r2SCAN+rVV10 predicts that the reaction CBr4(g) → CBr3* + Br* (dissociative adsorption) at two atoms of one trimer (bare As and bare As) on GaAs(111)B-2×2 free of foreign adsorbates (1.66 nm² supercell) has a d(C-As) of the new bond, product of 2.01 angstrom and a d(Br-As) of the new bond, product of 2.41 angstrom.